First-principles data

Within r²SCAN, ruthenium monosilicide (RuSi) (No. 221) (under a constant hydrostatic pressure of 8 GPa, in tension along [111], other stresses relaxed, stress and strain counted from the hydrostatic state) (remark: not checked against measurements; in r2SCAN an instability sets in before the peak) is found to have an ideal tensile strength (first peak of the true stress) of 25.5 GPa and an engineering tensile strain at the peak stress of 22.5 %.
Within r²SCAN, ruthenium metal (Ru) (No. 225) (in tension along [110], other stresses relaxed) (remark: this method missed its lab check; in r2SCAN an instability sets in before the peak) is found to have an ideal tensile strength (first peak of the true stress) of 39.9 GPa and a ratio of the ideal strength to the Young's modulus of 0.078.
Within PBEsol, Mo3Al (No. 223) (Cr3Si-type structure, in tension along [110], other stresses relaxed) (remark: the same calculation in r2SCAN missed its lab check) is found to have an ideal tensile strength (first peak of the true stress) of 31.5 GPa.
Within HSE06 on r2SCAN geometries, BAs (F-43m) (under a constant hydrostatic tension of 2 GPa, in tension along [100], other stresses relaxed, stress and strain counted from the hydrostatic state) (remark: not checked against measurements) is found to have an ideal tensile strength (estimated at r2SCAN's peak strain) of 53.1 GPa.
Within r²SCAN, boron nitride (BN) (No. 186) (wurtzite structure, in tension along [0001], other stresses relaxed) (remark: this method missed its lab check) is found to have an ideal tensile strength (first peak of the true stress) of 54.1 GPa and a ratio of the ideal strength to the Young's modulus of 0.051.
Within HSE06 on r2SCAN geometries, an ordered alloy with bismuth at a site fraction x = 1/8 on the arsenic sublattice of gallium(III) arsenide (GaAs) (No. 216) (neutral Ga8As7Bi cell of symmetry F-43m, in tension along [111], other stresses relaxed) (remark: not checked against measurements; a rough estimate, from a coarse k-mesh; earlier instabilities weren't tested) is found to have an ideal tensile strength (estimated at r2SCAN's peak strain) of 11.8 GPa.
niobium monocarbide (NbC) (No. 225) (in tension along [100], other stresses relaxed) was studied in RPBE (remark: the same calculation in r2SCAN missed its lab check; in r2SCAN an instability sets in before the peak), where its ideal tensile strength (first peak of the true stress) equals 36.5 GPa.
zinc sulphide (ZnS) (No. 216) (in tension along [111], other stresses relaxed) was studied in PBEsol (remark: the same calculation in r2SCAN missed its lab check), where its ideal tensile strength (first peak of the true stress) equals 13.3 GPa.
An ordered alloy with molybdenum at a site fraction x = 1/8 on the titanium sublattice of titanium mononitride (TiN) (No. 225) (neutral Ti7MoN8 cell of symmetry Fm-3m, in tension along [100], other stresses relaxed) was studied in r²SCAN (remark: not checked against measurements; earlier instabilities weren't tested; the pure host has one before its peak), where its ideal tensile strength (first peak of the true stress) equals 34.0 GPa and its engineering tensile strain at the peak stress equals 15 %.
An ordered alloy with aluminum at a site fraction x = 1/8 on the indium sublattice of indium(III) phosphide (InP) (No. 216) (neutral In7AlP8 cell of symmetry F-43m, in tension along [111], other stresses relaxed) was studied in r²SCAN (remark: not checked against measurements; earlier instabilities weren't tested), where its ideal tensile strength (first peak of the true stress) equals 13.0 GPa, its engineering tensile strain at the peak stress equals 16.3 % and its change in the ideal tensile strength from the pure host's equals 3.2 %.
the (11-21)[1-100] symmetric tilt grain boundary in hcp Ti (pulled along its normal at 0 K with the lateral lattice held, 36-site bicrystal 5.1 Å across at its narrowest with boundaries 13 Å apart, 450 eV cutoff) was studied in RPBE (remark: not checked against measurements; a lower structure of the boundary may exist; the cell's two boundaries interact; usually a few % past an instability), where its ideal tensile strength (the highest normal stress) equals 16.1 GPa.
An ordered alloy with silicon at a site fraction x = 1/32 on the germanium sublattice of germanium (Ge) (No. 227) (neutral Ge31Si cell of symmetry I-43m, in tension along [111], other stresses relaxed) was studied in r²SCAN (remark: not checked against measurements; earlier instabilities weren't tested), where its ideal tensile strength (first peak of the true stress) equals 14.7 GPa, its engineering tensile strain at the peak stress equals 17.5 % and its change in the ideal tensile strength from the pure host's equals 1.2 %.